HSE06 + one-dimensional multiphonon theory gives the B interstitial (B_i) in monoclinic hafnium dioxide (spin magnetic moments of 0 and 1 μB in charge states +3 and +2, respectively, metastable in charge state +2) (remark: one charge is never the lowest (negative U); from an extrapolated curve; near or past the s-wave limit, so it only shows fast capture; such values missed their lab check badly, and real capture can be far faster) a direct nonradiative multiphonon electron capture cross section at room temperature, initial charge state +3 of 1.4e-12 cm², a direct nonradiative multiphonon electron capture cross section at T = 150 K, initial charge state +3 of 3e-12 cm², a direct nonradiative multiphonon electron capture cross section at T = 450 K, initial charge state +3 of 8.4e-13 cm², an electron capture coefficient C_n at room temperature by direct multiphonon capture, initial charge state +3 of 1.3e-05 cm³/s and a local Arrhenius activation energy of the electron-capture cross-section σ_n at about 300 K, trap charge +3 before capture of -0.03 eV.